Calculated properties

(1 0 1)-oriented tetragonal AgCuZnSnTe₄ surface (I4̄, #82) | r2SCAN+rVV10 | specific surface energy: 0.46 J/m^2
(1 0 0)-oriented G-phase Ti₆Ni₁₆Ge₇ surface, non-spin-polarized | DFT-LDA | specific surface energy: 2.43 J/m^2
Ni2Te4I (C2/m), (001) surface | r2SCAN+rVV10 | specific surface energy: 0.20 J/m^2
(0 1 0)-oriented orthorhombic Pd₃B surface (Pnma, #62) | RPBE | specific surface energy: 1.13 J/m^2
(112̄3)-oriented trigonal gallium sesquiselenide surface (P3̄m1, #164) | r2SCAN+rVV10 (remark: perhaps lowered by a distortion) | specific surface energy: 0.21 J/m^2
Pd2Cu3 (P4/mmm), (111) surface | r2SCAN meta-GGA | specific surface energy: 1.72 J/m^2
(0 0 1)-oriented tetragonal Pd₅InSe₂ surface (I4/mmm, #139) | r2SCAN+rVV10 | specific surface energy: 0.26 J/m^2
(0 0 1)-oriented orthorhombic Ca₃PtZn₂ surface (Pnma, #62) | r2SCAN meta-GGA | specific surface energy: 0.66 J/m^2
(3 1 2̄)-oriented monoclinic BaSr₄O₅ surface (C2/m, #12) | r2SCAN meta-GGA | specific surface energy: 0.55 J/m^2
(1 1 0)-oriented tetragonal Rb₂HgSnTe₄ surface (I4̄2m, #121) | r2SCAN+rVV10 (remark: may be polar) | specific surface energy: 0.63 J/m^2
(1 0 2)-oriented tetragonal Al₂GeS surface (I4̄2d, #122) | r2SCAN+rVV10 | specific surface energy: 0.94 J/m^2
(1 0 1̄)-oriented monoclinic Sn₃S₄ surface (C2/m, #12) | r2SCAN+rVV10 | specific surface energy: 0.30 J/m^2